Crystal, Symmetry, Case, Method, Remark, ΔE_f [eV/atom]
Cu3KS2, R-3m, -, MACE-MPA-0 (machine-learned potential), -, -0.31
Cu5CoPt4, C2/m, -, r2SCAN meta-GGA, -, -0.14
ZrS2Br2, C2/m, -, PET-OMAD-S+D3(BJ) (machine-learned potential), -, -1.44
MnNa2S2, Ibam, -, r2SCAN meta-GGA, not the ground state, -1.23
CoTeBr, P2_1/m, -, r2SCAN+rVV10, -, -0.43
GdLa6Se8, Fm-3m, -, DFT (PBEsol), -, -2.00
MnRh, Pm-3m, -, MACE-MPA-0 (machine-learned potential), not the ground state; doubtful: the cell's symmetry or starting geometry may have kept it from a lower structure, -0.23
MnBa2Se4, Fmmm, -, r2SCAN meta-GGA, not the ground state, -1.55
CoFe3Si4, R3, -, DFT-LDA, doubtful: it includes the strain energy of another functional's geometry, -0.71
VCu2NaS4, P-42m, -, vdW-DF3-opt1, doubtful: it includes the strain energy of another functional's geometry, -0.81
W2HfN3, P2_1/m, -, DFT-LDA, -, -1.19
Mn5Pt, P-62m, -, TPSS, doubtful: it includes the strain energy of another functional's geometry, -0.03
MoWNbSe6, Cm, -, r2SCAN meta-GGA, doubtful: it includes the strain energy of another functional's geometry, -0.77
Cu7Rh3, Cm, -, DFT (PBEsol), -, 0.06
CuAgAl2S2Te2, C2, P1 order with 50% unlike pairs, MACE-MPA-0 (machine-learned potential), -, -0.52
Al4Ga2P3As3, P3m1, -, r2SCAN meta-GGA, -, -0.60
ZnIr2Sc4, R-3m, -, DFT (PBEsol), -, -0.71
HgZn3S2Se2, R3m, -, r2SCAN meta-GGA, -, -0.70
Ga2PtLa, Cmcm, -, r2SCAN meta-GGA, -, -1.03
MoVSi, Pnma, -, PET-OMat-S (machine-learned potential), -, -0.32
Cd3PdPt2LaCa2, Amm2, -, DFT (PBEsol), -, -0.72
Al3NiCuIrLa3, P-62m, -, SOGGA, -, -0.53
W2CrMn3, R-3m, -, r2SCAN meta-GGA, doubtful, 0.14
Ba2UCdO6, Fm-3m, -, MACE-MPA-0 (machine-learned potential), -, -2.85